First-principles data

crystal, space group, functional, remark, result
tetragonal Ca2Pt4AgSi3, P-4m2, r2SCAN meta-GGA, -, interband contribution to ε2 at 0.5 eV 69; interband contribution to ε2 at 0.75 eV 40; interband contribution to ε2 at 1 eV 32; interband contribution to ε2 at 1.25 eV 23; interband contribution to ε2 at 1.5 eV 21; interband contribution to ε2 at 2 eV 13
C7H6CuN5, P21, r²SCAN+rVV10 shifted to the HSE06 gap, -, lowest photon energy with direct absorption coefficient α_dir ≥ 1 μm⁻¹ 3.21 eV; theoretical onset energy in excess of the band gap Eg 0.02 eV; lowest photon energy with direct absorption coefficient α_dir ≥ 10 μm⁻¹ 3.55 eV; α_dir(589 nm) 0.00 per μm; ideal solar conversion efficiency of a 0.5 micron thick PV cell without phonon-assisted absorption 2.7 %
orthorhombic ZrCo6Ga6, Immm, r2SCAN meta-GGA, "metallic, and in good metals electrons carry most of the heat", "ratio of bulk to shear moduli (K/G) 1.77; speed of longitudinal sound waves 5.69 km/s; transverse wave speed cT 3.23 km/s; average speed of sound 3.59 km/s; Debye temperature θD 451 K; κph,min 1.2 W m⁻¹ K⁻¹"
monoclinic Sc4BBr2Cl3, C2/m, r2SCAN meta-GGA, -, Br NQCC (absolute value) 53.7 MHz; highest-frequency Br NQR line 27.4 MHz